At the SevenNet-l3i5 (machine-learned potential) level, RhV4 (I4/m, no. 87) shows a Hill shear modulus of 38.85 GPa, an E_VRH of 108.5 GPa, an elastic stiffness c11 of 221.3 GPa, an elastic stiffness c12 of 139.9 GPa, an elastic stiffness c13 of 160.3 GPa and an elastic stiffness c33 of 214.2 GPa.
At the PET-OMat-S (machine-learned potential) level, Sn3HfS7Se (R3m, no. 160) shows a Hill shear modulus of 23.05 GPa, an E_VRH of 57.09 GPa, an elastic stiffness c11 of 69.94 GPa, an elastic stiffness c12 of 19.91 GPa, an elastic stiffness c13 of 17.14 GPa and an elastic stiffness c33 of 79.57 GPa.
At the GGA-PBEsol level, InHgF3 (Pm-3m) shows a Hill shear modulus of 8.62 GPa, an E_VRH of 24.74 GPa, an elastic stiffness c11 of 100.9 GPa, an elastic stiffness c12 of 44.28 GPa and an elastic stiffness c44 of 2.73 GPa.
At the r²SCAN level, In2Ni2Co (P3m1, no. 156) (remark: doubtful) shows a Hill shear modulus of 26.83 GPa, an E_VRH of 74.69 GPa, an elastic stiffness c11 of 158.4 GPa, an elastic stiffness c12 of 119.2 GPa, an elastic stiffness c13 of 76.87 GPa and an elastic stiffness c33 of 177.3 GPa.
At the LDA level, TlIrHfMg (F-43m, no. 216) shows a Hill shear modulus of 31.43 GPa, an E_VRH of 88.60 GPa, an elastic stiffness c11 of 167.0 GPa, an elastic stiffness c12 of 160.6 GPa and an elastic stiffness c44 of 89.86 GPa.
According to PET-OMAD-S (machine-learned potential), Al2B3N4As (Imm2) has a Hill shear modulus of 146.1 GPa, an E_VRH of 359.7 GPa, a ν (Hill average) of 0.231, a Vickers hardness H_V from an empirical formula of 22.06 GPa, an isotropic aggregate V_P of 10.23 km s⁻¹ and a transverse sound velocity v_t of the polycrystalline aggregate of 6.049 km s⁻¹.
At the MACE-MPA-0 (machine-learned potential) level, Zn3Hf (Pm-3m, no. 221) shows a Hill shear modulus of 62.48 GPa, an E_VRH of 161.3 GPa, an elastic stiffness c11 of 181.2 GPa, an elastic stiffness c12 of 102.1 GPa, an elastic stiffness c44 of 84.94 GPa and a ν (Hill average) of 0.291.
According to PET-OMat-S (machine-learned potential), CrNb5 (Cmmm, no. 65) has a Hill shear modulus of 23.69 GPa, an E_VRH of 68.08 GPa, a highest zone-center phonon frequency of the computed cell of 243.5 cm⁻¹, a ν (Hill average) of 0.437, an isotropic aggregate V_P of 5.042 km s⁻¹ and a transverse sound velocity v_t of the polycrystalline aggregate of 1.691 km s⁻¹.
At the PET-OMAD-S (machine-learned potential) level, SnSr2 (Fm-3m, no. 225) shows a Hill shear modulus of 10.13 GPa, an E_VRH of 27.05 GPa, an elastic stiffness c11 of 48.41 GPa, an elastic stiffness c12 of 16.82 GPa, an elastic stiffness c44 of 7.46 GPa and a ν (Hill average) of 0.335.
At the GGA-PBEsol level, ordered Sc0.2Ga0.8N (I4/m, no. 87) shows a Hill shear modulus of 136.7 GPa, an E_VRH of 339.7 GPa, an elastic stiffness c11 of 393.9 GPa, an elastic stiffness c12 of 139.8 GPa and an elastic stiffness c13 of 153.2 GPa.
According to GGA-PBEsol, Sc2ZnGeN4 (I-4) has a Hill shear modulus of 52.57 GPa, an E_VRH of 142.0 GPa, an elastic stiffness c11 of 204.2 GPa, an elastic stiffness c12 of 135.9 GPa and an elastic stiffness c13 of 140.1 GPa.
According to PET-MAD-S 1.6 (machine-learned potential), Cu3Ru (I4/mmm, no. 139) has a Hill shear modulus of 57.29 GPa, an E_VRH of 155.3 GPa, an elastic stiffness c11 of 214.3 GPa, an elastic stiffness c12 of 152.6 GPa, an elastic stiffness c13 of 166.5 GPa and an elastic stiffness c33 of 209.7 GPa.